DFT results

Crystal	Symmetry	Case	Method	Remark	Defect formation energy [eV]
tetragonal intermetallic Sr₂Pt₄Ga₃Sn	P4̄m2	neutral platinum vacancy (V_Pt) (site 1 of 3), supercell size: 30 atoms, reference: pure elements	HSE06	doubtful: it includes the strain energy of another functional's geometry	1.36